First-principles data

Formula	System	Method	Remark	Isotropic static electronic polarizability [Å³]
gaseous InMe2(CH2SiMe3)	name: dimethyl(trimethylsilylmethyl)indium	ωB97M-V without VV10//ωB97X-D3(BJ)	not checked against measurements	20.6
gaseous Ti(OMe)3(SMe)	name: (methanethiolato)trimethoxotitanium	ωB97M-V without VV10//ωB97X-D3(BJ)	not checked against measurements	19.1
gaseous Mg(vinyl)Cl	name: chloro(vinyl)magnesium	ωB97M-V without VV10//ωB97X-D3(BJ)	not checked against measurements	9.53
gaseous BBr3(PMe3)	name: tribromo(trimethylphosphine)boron	ωB97M-V without VV10//ωB97X-D3(BJ)	not checked against measurements	20.9
gaseous ZrF4	name: zirconium tetrafluoride	ωB97M-V without VV10//ωB97X-D3(BJ)	not checked against measurements	5.20
gaseous Al(OSiH3)	name: (siloxo)aluminium	ωB97M-V without VV10//ωB97X-D3(BJ)	not checked against measurements	10.2
gaseous Rh(allyl)(CO)3	name: (allyl)tricarbonylrhodium	ωB97M-V without VV10//ωB97X-D3(BJ)	not checked against measurements	17.2
gaseous AuI	name: gold monoiodide	ωB97M-V without VV10//ωB97X-D3(BJ)	not checked against measurements	10.1
gaseous Ga(dmae)	name: (2-dimethylaminoethoxo)gallium	ωB97M-V without VV10//ωB97X-D3(BJ)	not checked against measurements	14.7
gaseous P(OMe)2	name: dimethoxophosphorus	ωB97M-V without VV10//ωB97X-D3(BJ)	not checked against measurements	9.11
gaseous YFCl2	name: dichlorofluoroyttrium	ωB97M-V without VV10//ωB97X-D3(BJ)	not checked against measurements	9.32
gaseous Ru(Me-amd)(CO)2	name: dicarbonyl(N,N'-dimethylacetamidinato)ruthenium	ωB97M-V without VV10//ωB97X-D3(BJ)	not checked against measurements	19.7